DFT results

| formula | symmetry | system | theory | remark | result | experiment |
|---|---|---|---|---|---|---|
| alpha-HgI2 | #137 | - | LDA | doubtful | orientationally averaged electronic relative permittivity εr,∞ 6.705; long-wavelength refractive index n∞ averaged over polarisation directions 2.589 | refractive index = 2.5 (at 589 nm) |
| Li2TaAsO6 | P4/m | - | BLYP+U | - | CBM effective mass 0.32 m_0 | - |
| LuYAu2Bi4 intermetallic | #99 | - | MACE-MPA-0 (machine-learned potential) | - | formation energy -0.5 eV atom⁻¹ | - |
| Ge1 Si1 Ti1 | #15 | -0.8% (001) biaxial strain | PET-MAD-S 1.6 (machine-learned potential) | - | E_strained − E_unstrained 1.281 meV/atom; average in-plane normal stress (+ tensile, − compressive) -1.798 GPa | - |
| Cd6ZnSTe6 | Cm | +0.5% biaxial strain in the (100) plane | PBEsol | - | orientationally averaged effective hole mass (harmonic average) 0.144 m_0; E_strained − E_unstrained 0.264 meV/atom; average in-plane normal stress (+ tensile, − compressive) 0.376 GPa | - |
| F8 Sb1 Ta1 | #65 | - | PBE | - | orientationally averaged effective hole mass (harmonic average) 1.904 m_0 | - |
| TaNb3V2C6 | C2/m | +0.8% uniaxial strain along [010] | PBEsol | - | N(E) within ~0.4 eV of EF 0.426 states/eV per atom; E_strained − E_unstrained 1.041 meV/atom; uniaxial stress σ (positive in tension) 4.052 GPa | - |
| CoNiAl2 intermetallic | #123 | - | AM05 | - | computed band-gap energy 0.0 eV | - |
| CrMn2Te3 | C2/m | - | WC | doubtful: it includes the strain energy of another functional's geometry | formation energy 0.1 eV atom⁻¹ | - |
| ordered In0.25Ga0.75P | #160 | +2.4% biaxial strain parallel to (11-20), zero out-of-plane strain | r2SCAN+rVV10 | - | computed lowest direct band-gap energy E_dir 1.123 eV | - |
| Mg2CdZn3O6 (magnesium cadmium zinc oxide) | #8 | - | PBEsol | - | lattice parameter a 17.11 Å; cell length b 3.273 Å; cell length c 5.668 Å; calculated density 5.024 g/cm³; mean NN distance 1.979 Å; conventional unit cell angle β 109.3 deg | - |
| Br3 Cl3 Os1 Rb2 | #42 | cell parameters taken from K2OsCl3Br3 | PBEsol | - | mean NN distance 2.632 Å; average distance from the Rb site to its 12 nearest neighbors 3.520 Å | - |
| V4AlTe8 (vanadium aluminum telluride) | #216 | - | r²SCAN | doubtful | N(E) within ~0.4 eV of EF 0.357 states/eV per atom; spin polarization P close to the Fermi level 85.80 % | - |
| MgPbO2 (magnesium lead oxide) | #99 | - | rev-vdW-DF2 | - | B0 33 GPa | - |
| Cr2MoCN2 | Amm2 | at 4 GPa | rev-vdW-DF2 | - | density of states at the Fermi level 0.572 states/eV per atom | - |
| orthorhombic NaOH | - | +3% (001) biaxial strain | r²SCAN | - | orientationally averaged effective hole mass (harmonic average) 1.497 m_0; E_strained − E_unstrained 3.105 meV/atom; average in-plane normal stress (+ tensile, − compressive) 1.792 GPa | - |
| ordered Mg0.75Zn0.25O | #44 | - | rSCAN | - | CBM effective mass 0.33 m_0 | - |
| ZrMo2N3 (zirconium molybdenum nitride) | #71 | - | MS2 | - | N(E) within ~0.2 eV of EF 0.477 states/eV per atom | - |
| ordered Sn0.5Ge0.5Te2 | #36 | +0.75% (010) biaxial strain | rev-vdW-DF2 | - | maximum first-shell bond length around tin 3.084 Å | - |
| Na1 O4 Rb1 Se1 | #164 | - | PBEsol | - | calculated density 3.672 g/cm³; mean NN distance 1.934 Å; lattice parameter a 5.879 Å; cell length c 7.596 Å; mean first-shell distance at the Rb site 2.597 Å | - |
| Se2 Sn1 Ta1 Te2 | #8 | - | PET-OMat-S (machine-learned potential) | doubtful: it includes the strain energy of another functional's geometry | formation energy -0.3 eV atom⁻¹ | - |
| NiCl2 (nickel chloride) | - | atomically thin sheet | PBE | - | electron affinity (EA) 5.4 eV | - |
| Bi4 C1 Zr4 | #139 | - | PBEsol | - | calculated density 7.109 g/cm³; mean NN distance 2.681 Å; lattice parameter a 4.576 Å; cell length c 27.06 Å; mean first-shell distance at the Bi site 3.080 Å | - |
| ordered W0.25Mo0.75Se2 | #25 | - | r2SCAN+rVV10 | - | maximum first-shell bond length around tungsten 2.534 Å | - |
| WMoSe4 | - | sheet, +2.25% uniaxial strain in its plane, at right angles to a shortest lattice vector | HSEsol | - | ionisation energy 5.7 eV | - |
| PdCo3Ge4 (palladium cobalt germanide) | #6 | - | LDA | - | N(E) within ~0.2 eV of EF 0.467 states/eV per atom | - |
| 15R-SiC | R3m | - | mBJ | - | CBM effective mass 0.38 m_0 | electron mass = 1 m_e (15R) |
| KMgSb (potassium magnesium antimonide) | #129 | -4.5% (001) biaxial strain | PET-MAD-S 1.6 (machine-learned potential) | - | E_strained − E_unstrained 22.68 meV/atom; average in-plane normal stress (+ tensile, − compressive) -2.747 GPa | - |
| Br1 Cl2 Cs1 Ge1 | #123 | cell parameters taken from CsSnBrCl2 | PBEsol | - | computed band-gap energy 1.0 eV | - |
| VPtAuSi3 | Pmc21 | - | PBE | - | net spin moment 0.0 μB per atom | - |
| As1 B2 Ga1 N2 | #156 | pressurized to 7.5 GPa | PBE | - | N(E) within ~0.2 eV of EF 0.045 states/eV per atom | - |
| Ho2 Mn12 P4 Sb3 | #174 | - | PBE | - | lattice parameter a 9.967 Å; cell length c 3.606 Å | - |